Ga9Ni13 (001) (space group C2/m, No. 12), spin-unpolarized / r²SCAN / surface energy σ 1.80 J/m2
IrO3 (space group R-3c, No. 167), Se_{i} center / r²SCAN / binding energy of a single interstitial Se atom 0.80 eV / ΔV on adding one Se atom 22.1 Å3 / change in total cell magnetisation on addition of one selenium atom 2.57 μB